Computed values

When a Zn atom (with a share of the trapped electrons; neighbours O at 1.92, 2.10 and 2.19 Å; nearest metal In at 2.68 Å; 1.73 Å from the defect) at an O vacancy (charge 0; the missing O was bonded to 1 In and 3 Zn; nearest metals In at 1.4 Å, Zn at 1.7 Å, Zn at 2.1 Å, Zn at 2.4 Å and Ga at 3.7 Å) in amorphous InGaZnO4 (cooled at 270 K/ps) is calculated with HSE06 on r2SCAN geometries (remark: such values missed their lab check; a learned potential made the glass), the ⁶⁷Zn quadrupolar coupling constant C_Q is -29.3 MHz and the EFG asymmetry parameter η is 0.57.
We ran HSE06 on r2SCAN geometries on a Zn atom (bonded to 5 O; 2.84 Å from the defect) at interstitial H (charge +1; as a hydroxyl; nearest metals Ga at 2.3 Å, Zn at 2.3 Å, Ga at 2.4 Å, Ga at 2.6 Å and Zn at 2.8 Å) in amorphous GaZnO_x (Ga/Zn = 1/1) (remark: such values missed their lab check; a learned potential made the glass) and found that its ⁶⁷Zn quadrupolar coupling constant C_Q is 23.0 MHz.
When a Zn atom (bonded to 5 O and 1 H; to 5 O without the defect; 1.80 Å from the defect) at interstitial H (charge -1; as H on metal; nearest metals Ga at 1.6 Å, Zn at 1.8 Å, Zn at 2.8 Å, Ga at 2.9 Å and Ga at 2.9 Å) in amorphous GaZnO_x (Ga/Zn = 1/2) is calculated with r2SCAN (remark: such values missed their lab check; a learned potential made the glass; usually not the lowest form at this charge), the ⁶⁷Zn quadrupolar coupling constant C_Q is -7.1 MHz and the EFG asymmetry parameter η is 0.89.
We ran HSE06 on r2SCAN geometries on a Zn atom (bonded to 4 O; 3.40 Å from the defect) at an O vacancy holding one H (charge +1; as H on metal; the missing O was bonded to 2 In and 2 Zn; nearest metals Zn at 1.8 Å, Zn at 1.9 Å, In at 2.0 Å, In at 2.6 Å and In at 3.7 Å) in amorphous In-Ga-Zn oxide (In:Ga:Zn = 4:2:3) (remark: such values missed their lab check; a learned potential made the glass) and found that its ⁶⁷Zn quadrupolar coupling constant C_Q is -16.7 MHz.
When a Zn atom (bonded to 4 O; 2.74 Å from the defect) at an O vacancy holding one H (charge +1; as H on metal; the missing O was bonded to 1 In and 3 Zn; nearest metals In at 2.0 Å, Zn at 2.1 Å, Zn at 2.2 Å, Zn at 2.7 Å and Zn at 3.2 Å) in amorphous In-Ga-Zn oxide (In:Ga:Zn = 3:1:1) is calculated with LAK on r2SCAN geometries (remark: such values missed their lab check; a learned potential made the glass), the ⁶⁷Zn quadrupolar coupling constant C_Q is 26.6 MHz.
When a Zn atom (bonded to 3 O; to 4 O without the defect; 2.29 Å from the defect) at an O vacancy (charge 0; the missing O was bonded to 4 Zn; nearest metals Zn at 1.5 Å, Zn at 1.9 Å, Zn at 2.2 Å, Zn at 2.3 Å and Zn at 3.3 Å) in amorphous InZnO_x (In/Zn = 1/3) is calculated with r2SCAN (remark: such values missed their lab check; a learned potential made the glass; includes a lasting rearrangement of the glass), the ⁶⁷Zn quadrupolar coupling constant C_Q is 45.7 MHz and the EFG asymmetry parameter η is 0.10.
We ran r2SCAN on a Zn atom (bonded to 5 O at 2.02 to 2.47 Å) in a-In–Ga–Zn–O with cation ratio In:Ga:Zn = 2:2:1 (pristine structure from quench run 4) (remark: such values missed their lab check; a learned potential made the glass) and found that its ⁶⁷Zn quadrupolar coupling constant C_Q is 5.8 MHz and its EFG asymmetry parameter η is 0.66.
We ran HSE06 on r2SCAN geometries on a Zn atom (bonded to 4 O; 3.79 Å from the defect) at interstitial H (charge -1; as H on metal; nearest metals Ga at 1.6 Å, Zn at 2.1 Å, In at 2.7 Å, Zn at 3.2 Å and Ga at 3.3 Å) in a-In–Ga–Zn–O with cation ratio In:Ga:Zn = 1:3:6 (remark: such values missed their lab check; a learned potential made the glass; usually not the lowest form at this charge; includes a lasting rearrangement of the glass) and found that its ⁶⁷Zn quadrupolar coupling constant C_Q is 24.0 MHz.
When a Zn atom (bonded to 4 O; 3.61 Å from the defect) at interstitial H (charge -1; as a hydroxyl; nearest metals Ga at 2.5 Å, Zn at 2.6 Å, Zn at 2.6 Å, In at 2.6 Å and Zn at 2.7 Å) in a-In–Ga–Zn–O with cation ratio In:Ga:Zn = 1:1:4 is calculated with HSE06 on r2SCAN geometries (remark: such values missed their lab check; a learned potential made the glass; it may ionize in a larger cell; metals trap two of the electrons, and in HSE06 such forms are almost never as stable as charge +1), the ⁶⁷Zn quadrupolar coupling constant C_Q is 11.2 MHz.
When a Zn atom (bonded to 4 O at 1.89 to 2.01 Å) in amorphous InZnO_x (In/Zn = 1/2) (pristine structure from quench run 2) is calculated with HSE06 on r2SCAN geometries (remark: such values missed their lab check; a learned potential made the glass), the ⁶⁷Zn quadrupolar coupling constant C_Q is 20.4 MHz.
We ran LAK on r2SCAN geometries on a Zn atom (bonded to 5 O; 3.93 Å from the defect) at an O vacancy (charge 0; the missing O was bonded to 2 In and 2 Zn; nearest metals In at 1.6 Å, Zn at 1.8 Å, Zn at 2.1 Å, In at 2.3 Å and Ga at 3.7 Å) in a-In–Ga–Zn–O with cation ratio In:Ga:Zn = 5:1:6 (remark: such values missed their lab check; a learned potential made the glass) and found that its ⁶⁷Zn quadrupolar coupling constant C_Q is -25.0 MHz.
When a Zn atom (bonded to 4 O; 3.54 Å from the defect) at interstitial H (charge +1; as a hydroxyl; nearest metals Zn at 2.6 Å, In at 2.7 Å, Zn at 2.8 Å, In at 2.9 Å and In at 3.2 Å) in amorphous InZnO_x (In/Zn = 5/1) is calculated with r2SCAN (remark: such values missed their lab check; a learned potential made the glass; the sign means little, as η is near 1), the ⁶⁷Zn quadrupolar coupling constant C_Q is 10.2 MHz and the EFG asymmetry parameter η is 0.94.
When a Zn atom (bonded to 4 O at 1.90 to 2.09 Å) in a-In–Ga–Zn–O with cation ratio In:Ga:Zn = 1:1:2 (pristine structure from quench run 3) is calculated with LAK on r2SCAN geometries (remark: such values missed their lab check; a learned potential made the glass), the ⁶⁷Zn quadrupolar coupling constant C_Q is 28.2 MHz.
When a Zn atom (bonded to 4 O; 3.44 Å from the defect) at interstitial H (charge -1; as H on metal; nearest metals Ga at 1.5 Å, Zn at 2.5 Å, In at 2.5 Å, Ga at 3.0 Å and Zn at 3.4 Å) in a-In–Ga–Zn–O with cation ratio In:Ga:Zn = 1:3:2 is calculated with HSE06 on r2SCAN geometries (remark: such values missed their lab check; a learned potential made the glass; usually not the lowest form at this charge), the ⁶⁷Zn quadrupolar coupling constant C_Q is 22.8 MHz.
When a Zn atom (bonded to 4 O; 3.21 Å from the defect) at an O vacancy (charge +2; the missing O was bonded to 4 Zn; nearest metals Zn at 1.7 Å, Zn at 2.1 Å, Zn at 2.9 Å, Zn at 2.9 Å and Zn at 3.0 Å) in amorphous InZnO_x (In/Zn = 1/5) is calculated with HSE06 on r2SCAN geometries (remark: such values missed their lab check; a learned potential made the glass), the ⁶⁷Zn quadrupolar coupling constant C_Q is 21.0 MHz.
When a Zn atom (neighbours O at 1.96, 2.00, 2.07, 2.14 and 2.15 Å; nearest metal In at 2.96 Å; 2.23 Å from the defect) at an O vacancy (charge +2; the missing O was bonded to 2 In, 1 Ga and 1 Zn; nearest metals Zn at 2.2 Å, Ga at 2.4 Å, In at 2.4 Å, In at 2.6 Å and Zn at 3.5 Å) in amorphous In-Ga-Zn oxide (In:Ga:Zn = 2:1:1) is calculated with r2SCAN (remark: such values missed their lab check; a learned potential made the glass), the ⁶⁷Zn quadrupolar coupling constant C_Q is 20.1 MHz and the EFG asymmetry parameter η is 0.81.
We ran HSE06 on r2SCAN geometries on a Zn atom (bonded to 4 O; 3.03 Å from the defect) at an O vacancy holding two H (charge 0; as two H on metals; the missing O was bonded to 1 In, 1 Ga and 2 Zn; nearest metals Zn at 2.0 Å, Zn at 2.0 Å, Ga at 2.5 Å, In at 2.8 Å and Zn at 3.1 Å) in a-In–Ga–Zn–O with cation ratio In:Ga:Zn = 2:1:2 (remark: such values missed their lab check; a learned potential made the glass; includes a lasting rearrangement of the glass) and found that its ⁶⁷Zn quadrupolar coupling constant C_Q is -20.5 MHz.
We ran HSE06 on r2SCAN geometries on a Zn atom (bonded to 4 O; 3.21 Å from the defect) at an O vacancy (charge +2; the missing O was bonded to 3 In and 1 Ga; nearest metals Ga at 2.2 Å, In at 2.3 Å, In at 2.4 Å, In at 2.5 Å and Zn at 3.2 Å) in a-In–Ga–Zn–O with cation ratio In:Ga:Zn = 3:1:2 (remark: such values missed their lab check; a learned potential made the glass) and found that its ⁶⁷Zn quadrupolar coupling constant C_Q is 20.1 MHz.
We ran LAK on r2SCAN geometries on a Zn atom (bonded to 5 O at 1.91 to 2.50 Å) in amorphous InZnO_x (In/Zn = 1/1) (pristine structure from quench run 4) (remark: such values missed their lab check; a learned potential made the glass) and found that its ⁶⁷Zn quadrupolar coupling constant C_Q is -25.0 MHz.
We ran HSE06 on r2SCAN geometries on a Zn atom (bonded to 5 O at 1.90 to 2.30 Å) in amorphous In-Ga-Zn oxide (In:Ga:Zn = 1:2:1) (defect-free, quenched sample 2) (remark: such values missed their lab check; a learned potential made the glass) and found that its ⁶⁷Zn quadrupolar coupling constant C_Q is -28.9 MHz.
We ran r2SCAN on a Zn atom (bonded to 5 O; 2.82 Å from the defect) at interstitial H (charge +1; as a hydroxyl; nearest metals Ga at 2.3 Å, Zn at 2.5 Å, Ga at 2.5 Å, Ga at 2.5 Å and Zn at 2.8 Å) in a-In–Ga–Zn–O with cation ratio In:Ga:Zn = 1:4:1 (remark: such values missed their lab check; a learned potential made the glass) and found that its ⁶⁷Zn quadrupolar coupling constant C_Q is -16.9 MHz and its EFG asymmetry parameter η is 0.68.
We ran r2SCAN on a Zn atom (bonded to 5 O; 3.06 Å from the defect) at interstitial H (charge -1; as H on metal; nearest metals In at 1.9 Å, In at 2.1 Å, Ga at 2.2 Å, Zn at 3.0 Å and Zn at 3.1 Å) in a-In–Ga–Zn–O with cation ratio In:Ga:Zn = 5:1:3 (remark: such values missed their lab check; a learned potential made the glass; usually not the lowest form at this charge) and found that its ⁶⁷Zn quadrupolar coupling constant C_Q is 12.5 MHz and its EFG asymmetry parameter η is 0.42.
When a Zn atom (bonded to 4 O at 1.91 to 2.11 Å) in amorphous GaZnO_x (Ga/Zn = 2/1) (pristine structure from quench run 2) is calculated with HSE06 on r2SCAN geometries (remark: such values missed their lab check; a learned potential made the glass), the ⁶⁷Zn quadrupolar coupling constant C_Q is 21.5 MHz.